First-principles data

formula & case & functional & E(ε) − E(0) [meV/atom] & axial stress under uniaxial loading (tensile positive) [GPa] \\
\hline
lithium niobate-type MgTiO$_{3}$ & -1% uniaxial strain along [11-20] & DFT-PBEsol & 0.769 & -2.405 \\